Calculated properties

According to RPBE, the (11-2) surface of Y5Mo2O12 (space group C2/m) (remark: on (11−2), O next to Y, H to O) has an energy of H2O's fragments side by side in RPBE of -0.79 eV. At the RPBE level, a (021)-oriented YZr<sub>3</sub>N<sub>4</sub> surface (space group Cmmm) (remark: on (021), O next to Y, H to N) shows an energy of H2O's fragments side by side in RPBE of -0.78 eV. According to RPBE, the (01-18) surface of Ti3MnCo4 (space group R-3m) (remark: on (01−18), O next to Co, Mn and Ti, H to Co and Ti) has an energy of H2O's fragments side by side in RPBE of -1.82 eV.